Calculated properties

r2SCAN molecular dynamics predicts that the recoil ejection of SiF3 from the surface of Si(110) with an on-top H monolayer (one per top Si) plus an additional 4.8 HF per nm² (SiF3 group with 1 Si–Si back-bond and its Si at 1.43 Å below the outermost atom, launched as a whole with 5.905 eV along the outward normal, 1.25 nm² surface cell, T = 0 K, single trajectory) has a kinetic energy of the SiF3 along the normal (at 14.8 fs) of 5.32 eV, a kinetic energy of the SiF3 along the normal (at 29.8 fs) of 4.34 eV, a kinetic energy of the SiF3 along the normal (at 46.3 fs) of 3.32 eV, a kinetic energy of the SiF3 along the normal (at 65.8 fs) of 2.32 eV, a kinetic energy of the SiF3 along the normal (at 91.3 fs) of 1.34 eV and a kinetic energy of the SiF3 along the normal (at 125.8 fs) of 0.52 eV.
LAK ΔSCF on r2SCAN geometries gives an added Cl atom (bonded to 1 Ti at 2.48 Å and 2 Zr at 2.57 to 2.74 Å; 2.3 Å into the monoclinic ZrO2(010) from the electrode's outer plane) at interstitial Cl (2.3 Å into the monoclinic ZrO2(010) from the electrode's outer plane) in a stack of m-phase ZrO2(010) film between TiN(001) contacts with 5.5 added oxygen atoms per square nanometer (remark: atoms' shifts narrowly missed their lab check; one small model of the interface; the oxide's binding energies are probably too high) a core-level Cl 2p3/2 binding energy (from the Fermi level, calibrated to one measured line) of 198.70 eV.
LAK on r2SCAN geometries predicts that an O atom (neighbours Zn at 2.01 Å (which has 4 O), Zn at 2.04 Å (3 O), Zn at 2.05 Å (4 O), Zn at 2.10 Å (4 O), Zn at 2.44 Å (5 O); 3.21 Å from the defect) at an O vacancy with one H 2.2 Å away (charge -1; as H on metal; the missing O was bonded to 1 In and 3 Zn; the metals nearest to the vacant site are Zn at 1.6 Å, In at 1.9 Å, Zn at 2.1 Å, Zn at 2.2 Å and Zn at 3.2 Å) in In-Zn-O in the amorphous phase (In:Zn at. ratio 1:3) (remark: such values missed their lab check; a learned potential made the glass; the structure isn't a minimum in HSE06; it may ionize in a larger cell; metals trap two of the electrons, and in HSE06 such forms are almost never as stable as charge +1) has a quadrupole coupling C_Q of ¹⁷O of -3.85 MHz and a field-gradient asymmetry η of 0.76.
HSE06 ΔSCF on r2SCAN+rVV10 geometries predicts that an F atom (in a molecule with no bond to the surface; bonded to I; F-I 1.89 Å; one of 4 alike) of intact adsorbed IF5 on α-cristobalite SiO2(101) slab with single (Q3) silanols at a coverage of 4.9 nm⁻² (surface coverage 0.61 nm⁻²) (remark: not checked against measurements) has a core-level F 1s binding-energy shift (relative to F bonded to I in gaseous IF5, F-I 1.89 Å) of -1.18 eV.